First-principles data

When a freestanding sheet of tantalum(IV) sulfide (two layers, parallel, S over S) is calculated with DFT (LDA), the workfunction is 6.2 eV.